DFT results

crystal  symmetry  case  method  result
tetragonal Th-Os-Sn compound Th2OsSn  P4/mmm  -  r2SCAN+rVV10  magnetic moment per atom 0.00 μB per atom
trigonal lithium calcium lanthanum hydride (LiCaLaH6)  P3  -  r2SCAN meta-GGA  first-step weight loss due to H2 release 0.39 %
rhombohedral Sr-Al compound Sr5Al9  R-3m  -  r2SCAN meta-GGA  calculated bandgap energy 0.00 eV
rhombohedral Zr-Co compound Zr2Co17  R-3m  -  PBEsol+DMFT at 600 K with a fixed double counting  smaller of the magnetic-ion shares of the valence and conduction band edge states in DMFT, taken as 0 when no gap exists or a wide band sets it 0.00 %; mean long-time local moment on cobalt in dynamical mean-field theory 0.63 μB
trigonal cesium copper oxide (CsCu3O2)  P-3m1  -  r2SCAN meta-GGA  magnetic moment per atom 0.00 μB per atom
monoclinic Sb3Se4  C2/m  (001) slab  r2SCAN+rVV10  workfunction 4.65 eV
orthorhombic Hf-V-Tc compound HfVTc  Imma  (121) slab  r2SCAN meta-GGA  surface energy per unit area 2.90 J/m²
orthorhombic Ti-Bi compound Ti3Bi  Cmcm  -  r2SCAN meta-GGA  volume 18.8 A^3/atom